Crystal & Space group & Case & Method & Remark & Calculated band gap [eV] \\
\hline
NbTiCrN3 & I4mm, no. 107 & - & DFT-HSE06 & not the ground state & 0.00 \\
Te2SeSO8 & Cm, no. 8 & ε_[100] = -1.6%, uniaxial & DD-r2SCANH & - & 5.02 \\
YNaSn2S4 & P2/m & on the lattice of YAgSn2S4 & EV93 & - & 0.96 \\
WMoPAs3 & Cm & - & DFT-r2SCAN & - & 0.00 \\
ZnCdMg2S4 & P3m1, no. 156 & P3m1 site ordering, fraction of unlike pairs = 10% & r2SCANh & - & 3.07 \\
AuMo2 & I4/mmm, no. 139 & at 15 gigapascals & DFT-PBEsol & - & 0.00 \\
GaMn2Nb & Fm-3m, no. 225 & spin polarization neglected & DFT-HSE06 & - & 0.00 \\
SnTi2Hf2S10 & C2/m, no. 12 & - & r2SCAN+D3(BJ) & - & 0.69 \\
SiSn & F-43m, no. 216 & +1.5% (111) biaxial strain, out-of-plane dimension fixed & DFT (LDA) & doubtful: the gap is so narrow that the bands may be crossed or inverted & 0.09 \\
KZnP & P-6m2 & on the lattice of RbZnP & BEEF-vdW & - & 0.45 \\
Pt3B2 & Imma & - & DFT-r2SCAN & - & 0.00 \\
Ga2AlSb3 & Cm & - & DFT-PBEsol & - & 0.22 \\
PtSnTiTe6 & Cm, no. 8 & (010)-plane biaxial strain: -3.6% & SCAN & - & 0.00 \\
BSF & Amm2, no. 38 & - & HSE06+D3 & - & 3.79 \\
Pt2Zn & Fd-3m & - & DFT-HSE06 & - & 0.00 \\
ZrPbSi2O7 & C2, no. 5 & with the lattice vectors of CaZrSi2O7 & DD-r2SCANH & - & 5.97 \\
BaGaBO4 & Pnma & on the lattice of PbGaBO4 & B3LYP & - & 5.53 \\
AuSn3Nb8C4 & Imm2, no. 44 & at 1.5 gigapascals & DFT-HSE06 & - & 0.00 \\
C6H3I2NO3 & P-1, no. 2 & - & DFT (LDA) & - & 1.67 \\
AlGa2P3 & Cm, no. 8 & (010)-plane biaxial strain: +1% & DFT-PBEsol & - & 1.28 \\
gamma′-Co4N & - & (001)-plane biaxial strain: +2.25% & GAM & - & 0.00 \\
Cl & Cmce, no. 64 & - & GW (G0W0@HSE06) & - & 6.97 \\
MoNb2TaS8 & Pmm2, no. 25 & at 0.5 gigapascals & HSE06+D3(BJ) & - & 0.00 \\
Sr2TeSeV4O16 & C2/m, no. 12 & - & DD-r2SCANH & - & 2.88 \\